Calculated properties

Hf(NH)Br3(ads) on HfN(100) with Hf/N termination / RPBE//rev-vdW-DF2 (remark: the same calculation in rev-vdW-DF2 missed its lab check) / formation energy (against Hf(s), HBr(g), NH3(g) and H2(g)): -7.39 eV
Zr(cyclo[C(CH3)CHCCHCH])(MeCp) adsorbed on Al-terminated D023-ZrAl3(110) / rev-vdW-DF2 (remark: this method missed its lab check; an adsorbate's ring lies on the surface, and has nearly left its metal) / formation energy (against Zr(s), CH4(g) and H2(g)): 9.52 eV
AlH3F(ads) on RuAl(110) with Al/Ru termination / optB88-vdW//rev-vdW-DF2 (remark: the same calculation in rev-vdW-DF2 missed its lab check) / formation energy (against Al(s), HF(g) and H2(g)): -4.03 eV
Fe on In's site near the interface of amorphous HfO2 on amorphous In3GaZn2O8, 0.7 Å into the amorphous In3GaZn2O8 from interface 2, at a site bonded to 6 O, Fermi level at the VBM of amorphous In3GaZn2O8, against bcc Fe and tetragonal In / HISS (remark: one site in one model; includes a wider rearrangement of the stack; not converged with the cell's size; a hybrid's energy for a metal is a doubtful reference; not checked against measurements) / formation energy (charge +2): -1.49 eV
adsorbed cyclo-CH2CHCHCHCHCH on the (100) surface of rhodium / r2SCAN+rVV10//rev-vdW-DF2 (remark: the same calculation in rev-vdW-DF2 missed its lab check) / formation energy (against CH4(g) and H2(g)): 4.20 eV
CH2N on Si-precovered (17.7 nm⁻²), Si-terminated Mo3Si(110), A = 1.35 nm² / r2SCAN+rVV10//rev-vdW-DF2 (remark: the same calculation in rev-vdW-DF2 missed its lab check on clean surfaces; the surface itself rearranges; the layer rearranges into a higher form than its reference, and a lower one may exist; the search may have missed a lower arrangement of the layer) / formation energy (against CH4(g), NH3(g) and H2(g)): 1.07 eV / change in adsorption energy from the clean surface (positive if weaker): -0.19 eV
HCOO adsorbed on Ru(10-15) precovered with 1.2 dmpd per nm², 1.69 nm² cell, dmpd: 2,4-dimethylpentadienyl / RPBE//rev-vdW-DF2 (remark: the same calculation in rev-vdW-DF2 missed its lab check on clean surfaces) / formation energy (against H2O(g), CH4(g) and H2(g)): 0.88 eV
Pt(CO) on the Si-terminated PtSi(011) surface (axes b < a < c) with a precoverage of 15.8 Si per nm², A = 1.58 nm² / optB88-vdW//rev-vdW-DF2 (remark: the same calculation in rev-vdW-DF2 missed its lab check on clean surfaces; the surface itself rearranges; the search may have missed a lower arrangement of the layer) / formation energy (against Pt(s), CH4(g), H2O(g) and H2(g)): 0.20 eV / change in adsorption energy from the clean surface (positive if weaker): -0.92 eV
Ni(Me-amd) adsorbed on Ni/Si-terminated NiSi(010) (axes b < a < c), Me-amd: N,N'-dimethylacetamidinate / RPBE//rev-vdW-DF2 (remark: the same calculation in rev-vdW-DF2 missed its lab check) / formation energy (against Ni(s), CH4(g), NH3(g) and H2(g)): 4.08 eV
PF2 adsorbed on Al-terminated NiAl(100) / r2SCAN+rVV10//rev-vdW-DF2 (remark: the same calculation in rev-vdW-DF2 missed its lab check; an adsorbate has partly split) / formation energy (against HF(g), PH3(g) and H2(g)): -3.45 eV
CH2CHCH on δ-Ni2Si(100) in the b < a < c setting, Ni-terminated, precovered with Si (11.5 nm⁻²), A = 1.05 nm² / r2SCAN+rVV10//rev-vdW-DF2 (remark: the same calculation in rev-vdW-DF2 missed its lab check on clean surfaces; the surface itself rearranges) / formation energy (against CH4(g) and H2(g)): 2.52 eV / change in adsorption energy from the clean surface (positive if weaker): -0.53 eV
atomic H adsorbed on Mo(321) precovered with 5.4 Si per nm², 1.11 nm² cell / r2SCAN+rVV10//rev-vdW-DF2 (remark: the same calculation in rev-vdW-DF2 missed its lab check on clean surfaces) / formation energy (against H2(g)): -0.76 eV / change in adsorption energy from the clean surface (positive if weaker): 0.13 eV
a Ge vacancy near the interface of SiO2 on Si0.75Ge0.25(001) strained to Si, 6.1 Å into the Si0.75Ge0.25 from interface 2, at a site bonded to 1 Ge + 3 Si, Fermi level at the VBM of Si0.75Ge0.25, against Ge / HISS (remark: one site in one model; a nearby site is lower; a lower state of another sort isn't counted; not checked against measurements) / formation energy (charge +1): 4.18 eV / formation energy (charge 0): 4.46 eV
CHCCCHCCO(ads) on Ir(100) / RPBE//rev-vdW-DF2 (remark: the same calculation in rev-vdW-DF2 missed its lab check) / formation energy (against CH4(g), H2O(g) and H2(g)): 8.51 eV
H_i near the a-La2O3/a-HfO2 interface, 5.2 Å inside a-HfO2 from interface 1, coordinated by 1 O (q = +1) or 3 Hf (q = -1), E_F = E_V of a-La2O3, H2 molecule reference / r2SCAN meta-GGA (remark: one site in one model; the H stays a proton, with its electrons on the stack's own atoms; not checked against measurements) / formation energy (charge 0): 2.49 eV
Hf_In near the a-HfO2/a-In2O3 interface, 4.1 Å into the amorphous In2O3 from interface 1, at a site bonded to 6 O, Fermi level at the VBM of amorphous In2O3, against hcp Hf and tetragonal In / HSE06 hybrid DFT (remark: one site in one model; a hybrid's energy for a metal is a doubtful reference; not checked against measurements) / formation energy (charge +1): -8.09 eV
extra carbon atom in an interstitial position near the SiO2/SiC(11-20) boundary (4H polytype), 0.7 Å into the amorphous SiO2 from interface 2, bonded to 1 C + 1 O at charge +2, bonded to 1 C + 1 O + 1 Si at charge -2, Fermi level at the VBM of 4H-SiC, against graphite / r2SCAN meta-GGA (remark: one site in one model; not checked against measurements) / formation energy (charge +2): 0.16 eV / formation energy (charge +1): 1.39 eV / formation energy (charge 0): 1.43 eV / formation energy (charge -1): 4.05 eV
a Si vacancy near the interface of Si3N4 on Si(001), 9.3 Å into the Si from interface 1, at a site bonded to 4 Si, Fermi level at the VBM of Si, against Si / HISS (remark: one site in one model; a nearby site is lower; a lower state of another sort isn't counted; not checked against measurements) / formation energy (charge 0): 4.74 eV
CH3C(CH2)NCCH3 on the θ-CuAl2(101) surface terminated by Al and Cu / r2SCAN+rVV10//rev-vdW-DF2 (remark: the same calculation in rev-vdW-DF2 missed its lab check) / formation energy (against CH4(g), NH3(g) and H2(g)): 5.34 eV
Cl_i near the a-HfO2/a-InGaZn4O7 interface, 3.2 Å into the amorphous InGaZn4O7 from interface 2, bonded to 3 Hf + 1 In + 1 Zn at charge +3, bonded to 2 Zn at charge -1, Fermi level at the VBM of amorphous InGaZn4O7, against Cl2 molecules / r2SCAN meta-GGA (remark: one site in one model; not checked against measurements) / formation energy (charge 0): 1.28 eV / formation energy (charge -1): 1.96 eV
O vacancy near an interface of the HfO2/SiO2/Si(001) stack, 4.6 Å into the amorphous HfO2 from interface 3, the second interface of SiO2 with HfO2, at a site bonded to 3 Hf, Fermi level at the VBM of Si, against O2 molecules / HISS (remark: one site in one model; not checked against measurements) / formation energy (charge +1): 6.32 eV / formation energy (charge 0): 6.78 eV
ring species C(CH3)CH2CH2CH2CH2 adsorbed on HfSi(210) with Si as the outermost layer (b axis shortest, a axis longest) / r2SCAN+rVV10//rev-vdW-DF2 (remark: the same calculation in rev-vdW-DF2 missed its lab check) / formation energy (against CH4(g) and H2(g)): 4.66 eV
interstitial hydrogen near the interface between amorphous Al2O3 and bixbyite In2O3(001), 2.6 Å into the bixbyite In2O3 from interface 2, bonded to 1 O at charge +1, bonded to 1 Al + 1 In at charge -1, Fermi level at the VBM of bixbyite In2O3, against H2 molecules / HSE06 hybrid DFT (remark: one site in one model; not checked against measurements) / formation energy (charge +1): -2.75 eV / formation energy (charge 0): 2.65 eV
gallium vacancy near the interface of SiO2 with the (1-100) surface of GaN, 1.5 Å into the GaN from interface 2, at a site bonded to 4 N, Fermi level at the VBM of GaN, against α-Ga / HSE06 hybrid DFT (remark: one site in one model; not converged with the cell's size; a hybrid's energy for a metal is a doubtful reference; not checked against measurements) / formation energy (charge -3): 13.31 eV
Ge_Hf near the a-HfO2/a-SiO2 interface, 0.1 Å into the amorphous HfO2 from interface 2, at a site bonded to 7 O, Fermi level at the VBM of amorphous HfO2, against Ge and hcp Hf / HSE06 hybrid DFT (remark: one site in one model; a hybrid's energy for a metal is a doubtful reference; not checked against measurements) / formation energy (charge 0): 6.45 eV / formation energy (charge -1): 10.06 eV
interstitial O near the interface of amorphous ZrO2 on amorphous Al2O3, 4.4 Å into the amorphous ZrO2 from interface 2, bonded to 2 O + 1 Zr at charge +2, bonded to 3 Zr at charge -2, Fermi level at the VBM of amorphous ZrO2, against O2 molecules / HSE06 hybrid DFT (remark: one site in one model; not checked against measurements) / formation energy (charge +2): -0.93 eV / formation energy (charge +1): -0.53 eV / formation energy (charge 0): 0.83 eV / formation energy (charge -1): 2.86 eV
interstitially incorporated O2 molecule in amorphous indium-zinc oxide (In:Zn molar ratio of 1:1), averaged over sites bordering voids, Fermi level at the bottom of the conduction band, O2 gas as reference / DD-PBE0 (remark: a learned potential made the glass; not checked against measurements, and a related check on crystals missed; without dispersion) / formation energy (charge 0): 1.45 eV
In_Hf near the a-HfO2/a-InGa3Zn2O8 interface, 0.4 Å into amorphous HfO2 from interface 1, site bonded to 6 O, E_F at the VBM of amorphous InGa3Zn2O8, vs tetragonal In and hcp Hf / r2SCAN meta-GGA (remark: one site in one model; not converged with the cell's size; not checked against measurements) / formation energy (charge +1): 6.30 eV
O vacancy close to the o-Hf0.5Zr0.5O2(100)/a-Al2O3 heterointerface, 3.4 Å into the amorphous Al2O3 from interface 1, at a site bonded to 3 Al, Fermi level at the VBM of orthorhombic Hf0.5Zr0.5O2, against O2 molecules / HSE06 hybrid DFT (remark: one site in one model; not checked against measurements) / formation energy (charge +1): 2.01 eV / formation energy (charge 0): 5.93 eV
CH3CH(CH2)O(ads) on Ti5Si3(0001) with Si/Ti termination / RPBE//rev-vdW-DF2 (remark: the same calculation in rev-vdW-DF2 missed its lab check; the program warned about an electronic state; some starts fell apart, so it may be short-lived) / formation energy (against CH4(g), H2O(g) and H2(g)): 1.74 eV
aluminum vacancy (V_Al) in the vicinity of the Al2O3/Al0.25Ga0.75N(0001) interface, 4.1 Å into the Al0.25Ga0.75N from interface 2, the N face, (000-1), of Al0.25Ga0.75N against Al2O3, at a site bonded to 4 N, Fermi level at the VBM of Al0.25Ga0.75N, against fcc Al / HSE06 hybrid DFT (remark: one site in one model; a broken-symmetry spin state; a hybrid's energy for a metal is a doubtful reference; not checked against measurements) / formation energy (charge +1): 8.79 eV
an O vacancy near the interface of Si2N2O on Si(001), 0.3 Å into the amorphous Si2N2O from interface 1, at a site bonded to 2 Si, Fermi level at the VBM of Si, against O2 molecules / r2SCAN meta-GGA (remark: one site in one model; the carrier is trapped on other atoms nearby; not checked against measurements) / formation energy (charge +1): 5.38 eV